First-principles data

According to DFT (r2SCAN), a regular Si atom (as a self-trapping site) near the interface of HfO2/SiO2 on Si(001) (0.9 Å into the amorphous SiO2 from interface 3, the second interface of SiO2 with HfO2, at a site bonded to 4 O, Fermi level at the VBM of Si) (remark: one site in one model; not checked against measurements) has an E_f(0) vs. as-built neutral site of 0.00 eV. At the DFT (r2SCAN) level, an In atom (neighbours O at 2.06, 2.11, 2.12 and 2.24 Å; H at 1.81 Å; nearest metal Ga at 3.04 Å; 1.81 Å from the defect) at an O vacancy holding two H (charge +2; as one H on metal and a hydroxyl; the missing O was bonded to 3 In; nearest metals In at 1.9 Å, In at 2.1 Å, In at 2.3 Å, In at 3.1 Å and Ga at 3.3 Å) in amorphous 2:1:1 indium-gallium-zinc oxide (remark: such values missed their lab check, which had only other elements; a learned potential made the glass) shows a quadrupole coupling constant C_Q of ¹¹⁵In of 366 MHz and an asymmetry η_Q of the quadrupole coupling tensor of 0.45. According to harmonic transition-state theory on rev-vdW-DF2, CCCHCH(O)O(a) → CHCC(a) + HCOO(a) on the tungsten (110) surface (remark: this method missed its lab check on barriers) has a log10 of the forward rate constant in s⁻¹ at 200 °C of 0.9, a log10 of the forward rate constant in s⁻¹ at 300 °C of 3.2, a log10 of the forward rate constant in s⁻¹ at 400 °C of 4.8 and a log10 of the reverse rate constant in s⁻¹ at 300 °C, per site at unit coverages of 3.2. According to B2GP-PLYP-D3(BJ)//ωB97X-D3(BJ), the gas-phase dissociative ionization e⁻ + AlCl3(SMe2) → AlCl2(SMe2)⁺ + Cl + 2 e⁻ (remark: not checked against measurements) has a thermochemical threshold at 0 K of 11.18 eV.